Simulation summary

compound; symmetry; method; remark; formation energy from the elements [eV atom⁻¹]
Ta₄NiPd₅; Cmmm; LDA; doubtful: it includes the strain energy of another functional's geometry; -0.30